Computed values

formula & space group & system & theory & result \\
\hline
InSnBr3 & Cmcm & - & r2SCAN+rVV10 & calculated Kane energy at the minimum direct band gap 0.71 eV \\
HgCd$_{3}$Se$_{4}$ & No. 12 & gap: HSE06, wavelength: 589, thickness: 500 & r2SCAN+rVV10 & calculated Kane energy at the minimum direct band gap 3.80 eV \\
SrTi(PO$_{4}$)$_{2}$ & No. 15 & - & DFT (r2SCAN) & calculated Kane energy at the minimum direct band gap 0.00 eV \\
SnHgK2Te4 & I-42m & - & r2SCAN+rVV10 & calculated Kane energy at the minimum direct band gap 0.66 eV \\
CaBe$_{2}$As$_{2}$ & No. 164 & - & r2SCAN+rVV10 & calculated Kane energy at the minimum direct band gap 0.41 eV \\
Li$_{4}$CaSn$_{4}$Te$_{7}$ & No. 11 & - & r2SCAN+rVV10 & calculated Kane energy at the minimum direct band gap 0.92 eV \\
β-indium(I) chloride & No. 63 & gap: HSE06, wavelength: 589, thickness: 500 & r2SCAN+rVV10 & calculated Kane energy at the minimum direct band gap 0.40 eV \\
β-gallium(II) selenide & No. 194 & - & DFT (r2SCAN) & calculated Kane energy at the minimum direct band gap 2.98 eV; calculated absorption onset relative to the band gap 0.79 eV \\